DFT results

crystal & symmetry & case & method & remark & result \\
\hline
CdGa4Sb4S & R3m & electrons & r2SCAN with spin–orbit coupling & The undoped crystal's own electrons and holes change the coefficient by 10 μV/K or more up to 10¹⁸ per cm³ at 600 K and up to 10¹⁹ at 900 K, and the second set's often at heavier doping and lower temperature too. Those values hang on the gap, and on giving electrons and holes the same relaxation time. r2SCAN usually makes a gap too narrow. HSE06 gives these bands a gap of 0.55 eV & highest power factor over relaxation time (300 K) 5.6 ×10¹⁰ W/(m K² s) \\
monoclinic Au2 Cu3 La2 & C2/m & - & r2SCAN & - & quadrupole coupling size (Au) 336 MHz; highest NQR line (Au) 179 MHz \\
tetragonal Sr1 Y1 & P4/nmm & - & r2SCAN & - & states at Fermi level 0.87 per eV per atom; unenhanced Sommerfeld coefficient 4.10 mJ/(mol K²) \\
rhombohedral Ni3 Pt1 Sc4 & R-3m & - & r2SCAN & - & field gradient Vzz (Pt) -2.40 ×10²¹ V/m²; field gradient's asymmetry (Pt) 0.00 \\
orthorhombic Ba2 Bi1 F8 & Imm2 & - & r2SCAN & - & computed least direct gap 0.66 eV; computed band gap with spin-orbit coupling 0.59 eV \\
CoP2O6 & C2/c & at 600 K & r2SCAN+U & - & frequency below which heat is carried in 100 nm grains (50%) 76 cm-1; frequency below which heat is carried in 100 nm grains (90%) 553 cm-1 \\
tetragonal B2 Co1 V2 & P4/mbm & - & r2SCAN & - & spin wave stiffness 556 meV Å²; exchange stiffness 12 pJ/m \\
tetragonal Li1 O2 Rb5 Te1 & P4/mmm & Ba incorporated on the Rb sublattice (Ba_{Rb}), site 4i at 0 0.5 0.26 & r2SCAN+rVV10 with HSE06 band edges & further charges may be stable & transition level above valence band (+1/0) 1.85 eV; transition level below conduction band (+1/0) 0.10 eV \\
trigonal Au2 Ba1 Ca1 In2 & P-3m1 & 197Au Mössbauer spectrum & r2SCAN & - & quadrupole splitting (Au) 2.19 mm/s; field gradient Vzz (Au) 20.7 ×10²¹ V/m²; field gradient's asymmetry (Au) 0.00 \\
monoclinic Au1 Pt2 Sr2 & C2/c & - & r2SCAN & - & field gradient Vzz (Pt) 32.3 ×10²¹ V/m²; field gradient's asymmetry (Pt) 0.80 \\
orthorhombic PrInO$_3$ & Pnma & Pr antisite on the In site, in the growth that favours it most & r2SCAN with HSE06 band edges & - & formation energy with Fermi level at valence band top (charge 0) 1.22 eV \\
tetragonal Ir1 Pt4 Sc5 & P4/mmm & 193Ir Mössbauer spectrum & r2SCAN & - & quadrupole splitting (Ir) -0.01 mm/s \\
Co3TeO8 & C2/m & - & r2SCAN+U+rVV10 & - & bulk over shear modulus 1.48; longitudinal sound speed 5.31 km/s; transverse sound speed 3.16 km/s; mean sound speed 3.50 km/s; Debye temperature 475 K; minimum lattice thermal conductivity 1.3 W/(m K) \\
Ni4Rh2Pt3 & C2/m & - & r2SCAN with spin–orbit coupling & - & orbital moments (spins along [1 0 −0.39], Rh) 0.041 μB; orbital moments (spins along b, Rh) 0.058 μB \\
FeCoPt & Imm2 & - & r2SCAN with spin–orbit coupling & - & orbital moments (spins along a, Fe) 0.046 μB; orbital moments (spins along a, Co) 0.044 μB; orbital moments (spins along c, Fe) 0.053 μB; orbital moments (spins along c, Pt) 0.090 μB \\
tetragonal Au1 Rh1 Ti1 Zn1 & P4mm & - & r2SCAN & - & field gradient Vzz (Rh) -1.07 ×10²¹ V/m² \\
Zn(0001)/monolayer arsenene contact & - & - & r2SCAN+rVV10 & - & change of vacuum level on adding the sheet -0.006 eV \\
L-antimony(III) oxyfluoride & Pnma & antisite O on the F sublattice (O_{F}), in the growth that favours it most & r2SCAN+rVV10 with HSE06 band edges & - & formation energy with Fermi level at valence band top (charge 0) 1.61 eV; formation energy with Fermi level at valence band top (charge -1) 2.57 eV \\
tetragonal Ir1 Ni2 & I4/mmm & - & r2SCAN & - & field gradient Vzz (Ir) 3.52 ×10²¹ V/m²; field gradient's asymmetry (Ir) 0.00 \\
triclinic Ag5 F8 K1 & P1 & - & r2SCAN shifted to the HSE06 gap & - & direct absorption at 589 nm 30 per μm \\
C49-TiSi2 on In2AsP(110) & - & - & r2SCAN & - & interface energy 0.43 J/m² \\
Ca5Bi2As & Pnma & - & r2SCAN+rVV10 & - & electrons per atom (filled shells, Bi 6s) 1.8; band centre from the valence band top (filled shells, Bi 6s) -10.56 eV; electrons per atom (filled shells, Bi 6p) 4.9; band centre from the valence band top (filled shells, Bi 6p) -2.00 eV; electrons per atom (filled shells, As 4s) 1.8; band centre from the valence band top (filled shells, As 4s) -10.46 eV \\
As2TeSe2 & C2/m & Te on As's site, site 4i at 0.12 0 0.43, in the growth that favours it most & r2SCAN+rVV10 with HSE06 band edges & - & formation energy with Fermi level in mid gap 0.56 eV \\
NiOBr & P4/nmm & - & r2SCAN & - & Curie Weiss temperature -20 K \\
hexagonal Si1 Ta2 V3 & P63/mmc & neutral Ta-site vacancy (v_{Ta}), Ta-rich & r2SCAN & ends as V on Ta's site beside a vacancy of V & formation energy 2.97 eV \\
Cu2ZnGeTe2S2 & C2 & - & r2SCAN & - & rms displacement at 298 K (S, a) 0.094 Å; rms displacement at 298 K (S, b) 0.096 Å; rms displacement at 298 K (S, c) 0.096 Å \\
Ca2Sc2Si2O & I4/mmm & holes & HSE06 with spin–orbit coupling & - & Seebeck coefficient at 300 K (doping 1e+18 per cm³) -18 μV/K; Seebeck coefficient at 300 K (doping 1e+19 per cm³) -14 μV/K; Seebeck coefficient at 300 K (doping 1e+20 per cm³) 32 μV/K; Seebeck coefficient at 300 K (doping 1e+21 per cm³) 16 μV/K \\
tetragonal Ag1 Ba1 Ca1 & I4mm & - & r2SCAN & - & magnetic moment 0.03 μB per atom \\
tetragonal Mn1 Rh2 Ti1 & P4/mmm & - & r2SCAN with spin–orbit coupling & - & magnetic anisotropy constant 0.071 MJ/m³; magnetic anisotropy energy 0.025 meV per magnetic atom; magnetic anisotropy field 0.18 T; magnetic hardness parameter 0.30; bound on the energy product 116 kJ/m³ \\
monoclinic Ge1 Na2 Pa1 Se4 & P2/m & - & r2SCAN+rVV10 & - & nearest neighbours (Pa–Se) 2.82 Å; nearest neighbours (Ge–Se) 2.84 Å; nearest neighbours (Na–Se) 3.00 Å \\
monoclinic gallium(III) selenide & - & - & r2SCAN & - & rms displacement at 298 K (Ga, a) 0.106 Å; rms displacement at 298 K (Ga, b) 0.107 Å; rms displacement at 298 K (Ga, c) 0.102 Å; rms displacement at 298 K (Se, a) 0.105 Å; rms displacement at 298 K (Se, b) 0.107 Å; rms displacement at 298 K (Se, c) 0.111 Å \\
trigonal Cd1 Mg1 Se2 & P3m1 & Cd interstitial (Cd_{i}), in the growth that favours it most & r2SCAN+rVV10 with HSE06 band edges & further charges may be stable & formation energy with Fermi level in mid gap 1.00 eV \\